| crystal | space group | case | experiment | functional | result |
|---|---|---|---|---|---|
| orthorhombic Ta3NbWB5 | Amm2, #38 | - | - | DFT-PBE | mass per unit volume 12.97 g/cm³; decomposition energy (negative if stable) -5 meV/atom; cohesive energy 7.84 eV per atom; density of states at the Fermi energy 0.26 per eV per atom |
| monoclinic ordered Sr0.5Ca0.5MgSi | P21/m, #11 | - | - | DFT-HSE06 | calculated energy gap 0.3 eV |
| tetragonal Ba2SnTcO6 | P4/mmm, #123 | - | - | DFT-r2SCAN | mass per unit volume 7.16 g/cm³; decomposition energy (negative if stable) 11 meV/atom; cohesive energy 5.49 eV per atom |
| Ca2Cu3O5 | Cmmm | double counting: following, kelvin: 600 | - | PBEsol+DMFT at 600 K, paramagnetic | largest PM-state long-lived site magnetic moment along one axis calculated with DMFT 0.4 μ_B; largest instantaneous local magnetic moment along one axis from DMFT 0.91 μ_B |
| tetragonal lithium metaborate | - | - | - | the Bethe-Salpeter equation (on r²SCAN's bands) | lowest singlet exciton binding energy from the Bethe–Salpeter equation 0.669 eV; energy of the first bright exciton relative to the lowest singlet exciton 568 meV; singlet–triplet energy gap ΔE_ST 73.1 meV |
| hexagonal HfBe2 | P6/mmm, #191 | - | - | DFT-r2SCAN | modulus of rigidity (G) 111 GPa; Young modulus 259 GPa |
| orthorhombic Cs2PdBi2 | Cmcm, #63 | - | - | DFT-r2SCAN | volume 42 A^3/atom |
| hexagonal CaPd3As2 | P6/mmm, #191 | - | - | r²SCAN+rVV10 | mass per unit volume 7.67 g/cm³; decomposition energy (negative if stable) 181 meV/atom; cohesive energy 4.21 eV per atom; density of states at the Fermi energy 0.57 per eV per atom |
| tetragonal LuMn2Si2C | P4/mmm, #123 | - | - | DFT-r2SCAN | net spin moment 0.0 Bohr magnetons per atom |
| monoclinic W2O3F6 | C2, #5 | - | - | r²SCAN+U+rVV10 | volume 13 A^3/atom |
| tetragonal Ba2IrO4 | I4/mmm, #139 | - | - | r²SCAN+rVV10 | mass per unit volume 8.29 g/cm³; decomposition energy (negative if stable) 7 meV/atom; cohesive energy 5.54 eV per atom; density of states at the Fermi energy 0.39 per eV per atom |
| tetragonal Sr(HF2)F | P4/nmm, #129 | - | Sr(HF2)F (phase not stated): density 3.999 g/cm³ | DFT-PBE | mass per unit volume 3.40 g/cm³; decomposition energy (negative if stable) 11 meV/atom; cohesive energy 4.49 eV per atom |